* YCoSn(100) surface [Pnma, no. 62], slab thickness = 7.2 Å: MACE-MPA-0 (machine-learned potential) surface energy σ 1.34 J/m2
* SrLa7(100) surface [Immm, no. 71], slab thickness = 9.2 Å: r2SCAN+SOC (remark: doubtful: it includes the strain energy of another functional's geometry) surface energy σ 0.76 J/m2
* LaCoAl(001) surface [P21/c, no. 14], slab thickness = 10.1 Å: HSE06 hybrid DFT (remark: doubtful: it includes the strain energy of another functional's geometry) surface energy σ 1.26 J/m2
* Rb4IrO4(100) surface [I4/m, no. 87], slab thickness = 8.2 Å: r2SCAN+D3(BJ)-ATM (remark: not the ground state; doubtful: it includes the strain energy of another functional's geometry) surface energy σ 0.60 J/m2
* Li2CaBr4 [C2/m], (110) surface, 12.1 Å film: DFT (PBEsol) surface energy σ 0.23 J/m2
* Pd4Au2Cu5(001) surface [C2/m, no. 12], slab thickness = 11.6 Å: HSE06 hybrid DFT (remark: doubtful: it includes the strain energy of another functional's geometry) surface energy σ 1.31 J/m2
* AgCuZn2(11-20) surface [R-3m, no. 166], slab thickness = 5.5 Å: SOGGA (remark: doubtful: it includes the strain energy of another functional's geometry) surface energy σ 1.33 J/m2
* Pt5NiGeSi2(010) surface [Amm2, no. 38], slab thickness = 5.8 Å: r2SCAN+rVV10 (remark: doubtful: it includes the strain energy of another functional's geometry) surface energy σ 2.03 J/m2
* ordered Hg0.25Zn0.75Se(11-20) surface [P3m1, no. 156], slab thickness = 4.1 Å: HISS (remark: doubtful: it includes the strain energy of another functional's geometry) surface energy σ 0.22 J/m2
* Pt3AuZn2 [P4/mmm], (110) surface, 10.1 Å film: DFT (PBEsol) surface energy σ 1.73 J/m2
* ordered Ba0.8Sr0.2Zn(110) surface [P4/mmm, no. 123], slab thickness = 5.6 Å: HSE12s (remark: doubtful: it includes the strain energy of another functional's geometry) surface energy σ 0.43 J/m2
* BaIr2BAs(100) surface [I4mm, no. 107], slab thickness = 11.9 Å: DFT (PBEsol) surface energy σ 1.38 J/m2